Calculated properties

r2SCAN meta-GGA run on 4H-SiC, P-for-C substitution complexed with the C self-interstitial, 4H polytype, charge +1, C1 symmetry, atom: the defect's C, with 1 C, 2 Si and 1 P as neighbours finished: ωE (stiffest axis, all other atoms clamped) = 1027 cm^-1, single-atom vibrational frequency along the axis of intermediate stiffness with all other atoms frozen = 671 cm^-1, lowest vibrational wavenumber from the single-atom partial Hessian (all other atoms frozen) = 308 cm^-1
r2SCAN meta-GGA run on monoclinic HfO2, Nb-for-Hf substitution complexed with N at an interstitial site, charge +2, C1 symmetry, atom: the defect's N, with 2 O, 1 Nb and 1 Hf as neighbours finished: ωE (stiffest axis, all other atoms clamped) = 727 cm^-1, single-atom vibrational frequency along the axis of intermediate stiffness with all other atoms frozen = 592 cm^-1, lowest vibrational wavenumber from the single-atom partial Hessian (all other atoms frozen) = 524 cm^-1
HSE06 at r2SCAN's lattice run on beta-Si3N4, C at an interstitial site, charge 0, Cs symmetry, atom: the defect's C, with 1 N and 3 Si as neighbours finished: ωE (stiffest axis, all other atoms clamped) = 865 cm^-1
r2SCAN meta-GGA run on Si, N at an interstitial site, charge +1, C2v symmetry, atom: the defect's N, with 3 Si as neighbours finished: ωE (stiffest axis, all other atoms clamped) = 755 cm^-1, single-atom vibrational frequency along the axis of intermediate stiffness with all other atoms frozen = 730 cm^-1, lowest vibrational wavenumber from the single-atom partial Hessian (all other atoms frozen) = 263 cm^-1
RPBE at r2SCAN's lattice run on alpha-quartz SiO2, Zr-for-Si substitution complexed with the O self-interstitial, charge -1, C1 symmetry, atom: the defect's O, with 1 Si, 1 O and 1 Zr as neighbours finished: ωE (stiffest axis, all other atoms clamped) = 532 cm^-1